According to r2SCAN, LaNi₂P₂ [I4/mmm, No. 139] has a density of states within about 0.2 eV of the Fermi energy of 0.356 states/eV per atom.
According to MACE-MPA-0 (machine-learned potential), RbLiCdO₂ [C2/m, No. 12] has a volume of 17.2 A^3/atom.